According to DFT (PBE), a free-standing 2D crystal of Pt1 Se3 Te1 Zr1 (isotropic in-plane strain of -1%) has a WF of 4.37 eV.